- ordered InTe₀.₅Se₀.₅ (P6₃mc), two-dimensional structure, 2 layers: r2SCAN+D3(BJ) (remark: doubtful) electron affinity 4.65 eV
- B5As3Sb2 (C2), (100) surface, 7.8 Å film: LDA electron affinity 4.99 eV
- ferrous sulfate(100) slab (Pmn2₁), 8.9 Å film: HSE06 (remark: not the ground state) electron affinity 3.07 eV
- HfPtSe₂Te₂, two-dimensional structure: GAM (remark: doubtful) electron affinity 4.49 eV
- ordered PbSnS₁.₅Se₀.₅(101̄0) slab (R3̄m), 3.6 Å film: LDA electron affinity 4.36 eV
- ClI₂InPb (Cmcm), two-dimensional structure, 2 layers: rVV10 electron affinity 3.44 eV
- Pt2SSe3, sheet: HSE06 (remark: doubtful) electron affinity 4.39 eV
- ordered W₀.₂₅Mo₀.₇₅SeTe (Cm), two-dimensional structure, 1 layer: LDA (remark: doubtful) electron affinity 4.35 eV